crystal & space group & functional & unscreened plasma energy of the conduction electrons [eV] & minimum unscreened plasma energy over polarizations [eV] & lowest volume plasmon energy E_p [eV] & −ε_1/ε_2 at 633 nm & solar absorptance of an opaque sample [%] & visible transmittance T_vis at a film thickness of 10 nm [%] \\
\hline
Ag2Ga2Bi & P4/mbm & DFT (r2SCAN) & 6.60 & 6.19 & 11.06 & 1.2 & 19 & 15 \\